Simulation summary

## TlCdCrCl6 [P312], (11-20) surface, 6.5 Å film
HSE12 results
maximum spin magnetic moment on a single atom: 2.806 μB

## YMnGeO5 [P-1]
DFT (PBEsol) results
maximum spin magnetic moment on a single atom: 3.178 μB

## YHBrI, neutral H vacancy in a sheet, 36-atom cell
HISS results
remark: doubtful: differences from other cells or methods may come from unequal k-meshes, smearings or other settings
maximum spin magnetic moment on a single atom: 0.073 μB

## LiMnBO3 [P-6]
vdW-DF-cx results
remark: not the ground state
maximum spin magnetic moment on a single atom: 4.428 μB

## TbSeO3Cl [Pnma]
DFT (PBEsol) results
maximum spin magnetic moment on a single atom: 5.804 μB

## ZrTiSn [I4/mmm]
GAM results
remark: doubtful
maximum spin magnetic moment on a single atom: 0.000 μB

## BaCu3O4 [Cmmm]
r2SCAN meta-GGA results
maximum spin magnetic moment on a single atom: 0.567 μB

## Mg6Nb4O15F [Cm]
DFT (PBEsol) results
maximum spin magnetic moment on a single atom: 0.401 μB

## Cs2KIrF6 [Fm-3m], Cd replacing Ir, substituted fraction x = 1/4
r2SCAN meta-GGA results
remark: doubtful: the run may have ended in a false, metastable or unconverged electronic or spin state
maximum spin magnetic moment on a single atom: 0.206 μB

## M'-GdTaO4
DD-r2SCANH results
maximum spin magnetic moment on a single atom: 6.953 μB

## Zr5Fe4Co(110) slab [P4/mmm], t_film = 6.6 Å
DFT (PBEsol) results
maximum spin magnetic moment on a single atom: 1.421 μB

## RbAmCO5 [P6_3/mmc]
LDA+U results
maximum spin magnetic moment on a single atom: 3.407 μB

## Ba2LaRhO6(110) slab [Fm-3m], t_film = 6.0 Å
DFT (PBEsol) results
maximum spin magnetic moment on a single atom: 0.818 μB

## Ag2ZnCl4 [I-4], Se replacing Cl, 12.5% Se doping
DFT (PBEsol) results
remark: doubtful: the cells may differ in a second way, such as a distortion that only some of them made, so their differences needn't come from the stated change
maximum spin magnetic moment on a single atom: 0.351 μB

## tetragonal rutile VO2(101) slab, t_film = 7.2 Å
HSEsol results
maximum spin magnetic moment on a single atom: 1.512 μB

## LaNiO3 [C2/c], (010) surface, 8.2 Å film
HSE06 hybrid DFT results
maximum spin magnetic moment on a single atom: 1.094 μB